DFT results

r2SCAN+rVV10 run on HgHfB in P-3m1 finished: ρ_calc = 13.98 g/cm3, decomposition energy (negative if stable) = -15 meV per atom, E_coh per atom = 5.19 eV per atom, DOS(EF) = 0.19 per eV per atom
DFT-r2SCAN run on AlN (aluminum nitride) in Cmc21 finished: ρ_calc = 3.24 g/cm3, decomposition energy (negative if stable) = 22 meV per atom, E_coh per atom = 5.81 eV per atom [measured: AlN (P63mc): density = 3.3 g/cm³ (ceramic, AlN > 97%), cohesive energy = 5.76 eV per atom (heats of formation)]
DFT-r2SCAN run on Au5Li in P6/mmm finished: ρ_calc = 13.64 g/cm3, decomposition energy (negative if stable) = 95 meV per atom, E_coh per atom = 3.27 eV per atom, DOS(EF) = 0.23 per eV per atom
DFT-r2SCAN run on Lu2S3 (lutetium sulfide) in R-3c finished: ρ_calc = 6.26 g/cm3, decomposition energy (negative if stable) = 16 meV per atom, E_coh per atom = 5.81 eV per atom [measured: density = 6.25 g/cm³ (corundum, X-ray density, X-ray diffraction)]
r2SCAN+rVV10 run on FeW4N70Br in P1 finished: ρ_calc = 2.76 g/cm3, decomposition energy (negative if stable) = 638 meV per atom, E_coh per atom = 4.44 eV per atom
r2SCAN+rVV10 run on CsMo3Te3 in P63/m finished: ρ_calc = 6.53 g/cm3, decomposition energy (negative if stable) = -48 meV per atom, E_coh per atom = 4.36 eV per atom, DOS(EF) = 0.12 per eV per atom
r2SCAN+rVV10 run on BiRb2SbTe4 in R-3m finished: ρ_calc = 5.59 g/cm3, decomposition energy (negative if stable) = 1 meV per atom, E_coh per atom = 2.79 eV per atom
DFT-r2SCAN run on GeSi2 in P-6m2 finished: ρ_calc = 3.40 g/cm3, decomposition energy (negative if stable) = 25 meV per atom, E_coh per atom = 4.38 eV per atom
DFT-r2SCAN run on K2TeO4 (potassium tellurate) in Pbcn finished: ρ_calc = 4.01 g/cm3, decomposition energy (negative if stable) = -83 meV per atom, E_coh per atom = 3.75 eV per atom
r2SCAN+D4 run on GeSb4Se4 in P-3m1 finished: ρ_calc = 5.87 g/cm3, decomposition energy (negative if stable) = 39 meV per atom, DOS(EF) = 0.01 per eV per atom
DFT-PBEsol run on Ba2Y2(CN2)5 in C2/m finished: ρ_calc = 3.80 g/cm3, decomposition energy (negative if stable) = 32 meV per atom
DFT-r2SCAN run on gadolinium zirconate pyrochlore finished: ρ_calc = 6.85 g/cm3, decomposition energy (negative if stable) = 19 meV per atom, E_coh per atom = 7.32 eV per atom
r2SCAN+rVV10 run on PbSr3Se3S in Pm-3m finished: ρ_calc = 5.24 g/cm3, decomposition energy (negative if stable) = 7 meV per atom, E_coh per atom = 4.49 eV per atom
DFT-PBEsol run on nickeline (NiAs) in P63/mmc finished: ρ_calc = 8.00 g/cm3, decomposition energy (negative if stable) = 7 meV per atom, DOS(EF) = 0.55 per eV per atom [measured: density = 7.57 g/cm³ (hexagonal)]
DFT-r2SCAN run on Ta4Ag5O12 in F-43m finished: ρ_calc = 8.47 g/cm3, decomposition energy (negative if stable) = 109 meV per atom, E_coh per atom = 5.84 eV per atom, DOS(EF) = 0.23 per eV per atom
r2SCANh run on Ag3AuIn2S6O24 in C2/m finished: ρ_calc = 4.53 g/cm3, decomposition energy (negative if stable) = 30 meV per atom